Q: What does PET-OMat-S (machine-learned potential) give for monoclinic Mo4ZrSTe9 [Cm] (remark: doubtful: it includes the strain energy of another functional's geometry)?
A: The enthalpy of formation is -0.4 eV/atom.

Q: What does r²SCAN give for orthorhombic SrInAgSSe2 [Cmcm]?
A: The enthalpy of formation is -1.1 eV/atom.

Q: What does SevenNet-0 (machine-learned potential) give for Lu9ZnGa2 [Cmmm] (remark: doubtful: it relaxed to a cell whose proportions differ from the given one's by over 8%)?
A: The enthalpy of formation is -0.2 eV/atom.

Q: What does MS1 give for rhombohedral tristrontium aluminate [R-3c]?
A: The enthalpy of formation is -2.9 eV/atom.
In the lab, Sr3Al2O6 (Pa-3) shows a formation enthalpy of -3544.7 kJ/mol (298 K).

Task: estimate the HSE06 result for MgSn2Se3 [C2/m] (C2/m order).
Answer: enthalpy of formation -0.7 eV/atom

Q: What does LDA give for hexagonal hafnium diselenide [P63/mmc]?
A: The enthalpy of formation is -1.2 eV/atom.

Q: What does PET-MAD-S 1.6+D3(BJ) (machine-learned potential) give for monoclinic GeBiSe [C2/m]?
A: The enthalpy of formation is -0.1 eV/atom.

Task: estimate the HSE06+D3(BJ) result for monoclinic Ga2SeS [P21/m] (remark: doubtful: it includes the strain energy of another functional's geometry).
Answer: enthalpy of formation -0.7 eV/atom

Task: estimate the MACE-MPA-0 (machine-learned potential) result for SrAu2O2 [I41/amd].
Answer: enthalpy of formation -1.2 eV/atom

Task: estimate the BLYP result for ScInO3 [P2/m] (remark: doubtful: it includes the strain energy of another functional's geometry).
Answer: enthalpy of formation -2.5 eV/atom

Task: estimate the RPA@r2SCAN result for trigonal GeGaPSe [P3m1].
Answer: enthalpy of formation -0.3 eV/atom

Q: What does LDA give for monoclinic Ba2Pd2TeSeO12 [C2] (remark: doubtful: it includes the strain energy of another functional's geometry)?
A: The enthalpy of formation is -1.7 eV/atom.

Q: What does r²SCAN give for CaLa2Ni4Ga2 [C2/m]?
A: The enthalpy of formation is -0.5 eV/atom.

Task: estimate the HSE06 result for W4V3 [R-3m] (remark: doubtful: it includes the strain energy of another functional's geometry).
Answer: enthalpy of formation -0.1 eV/atom

Task: estimate the MS0 result for monoclinic Cs2KRbSe6 [Cm].
Answer: enthalpy of formation -0.9 eV/atom

Task: estimate the MS2 result for NaNbS2 [P-6m2].
Answer: enthalpy of formation -1.3 eV/atom

Q: What does rVV10 give for monoclinic ZrTaSnTe6 [Cm]?
A: The enthalpy of formation is -0.4 eV/atom.

Task: estimate the r²SCAN result for tetragonal MoCu2 [I4/mmm].
Answer: enthalpy of formation 0.2 eV/atom

Q: What does PET-MAD-S 1.6 (machine-learned potential) give for orthorhombic In2PSb [Pmc21]?
A: The enthalpy of formation is -0.3 eV/atom.

Task: estimate the HSE06 result for BeLi2SiTe4 [I-42m] (remark: doubtful: it includes the strain energy of another functional's geometry).
Answer: enthalpy of formation -0.6 eV/atom

Task: estimate the N12 result for orthorhombic W3CAs [Cmcm].
Answer: enthalpy of formation 0.0 eV/atom

Q: What does PBEsol give for monoclinic SnSTe [P2/m] (remark: doubtful: it includes the strain energy of another functional's geometry)?
A: The enthalpy of formation is -0.2 eV/atom.

Task: estimate the LDA result for cubic ScAgLi2 [Fm-3m].
Answer: enthalpy of formation 0.0 eV/atom

Task: estimate the MACE-MPA-0 (machine-learned potential) result for orthorhombic Co4AgNiAl2 [Cmmm].
Answer: enthalpy of formation -0.1 eV/atom

Task: estimate the SevenNet-l3i5 (machine-learned potential) result for Fe2CoPt8 [C2/m] (remark: doubtful: it relaxed to a cell whose proportions differ from the given one's by over 8%).
Answer: enthalpy of formation -0.1 eV/atom

Q: What does PBEsol+D3 give for rhombohedral Ga5Al3As8 [R3m] (remark: doubtful: it includes the strain energy of another functional's geometry)?
A: The enthalpy of formation is -0.4 eV/atom.

Q: What does PET-OMat-S (machine-learned potential) give for Zr4VB3N2 [R-3m]?
A: The enthalpy of formation is -1.0 eV/atom.

Task: estimate the MACE-MPA-0 (machine-learned potential) result for cubic Cs2LiRuC6N6 [Fm-3m].
Answer: enthalpy of formation -0.3 eV/atom

Task: estimate the LAK result for Ru2Co3Si10 [R-3m] (remark: doubtful: it includes the strain energy of another functional's geometry).
Answer: enthalpy of formation -0.2 eV/atom

Task: estimate the PBEsol result for monoclinic Ca2Ge4Se3S3 [P2/m].
Answer: enthalpy of formation -0.8 eV/atom

Q: What does HSE06 give for rhombohedral VNi [R-3m] (remark: doubtful: it includes the strain energy of another functional's geometry)?
A: The enthalpy of formation is 0.1 eV/atom.

Task: estimate the PBEsol result for rhombohedral ZrNb3Fe [R3m].
Answer: enthalpy of formation 0.1 eV/atom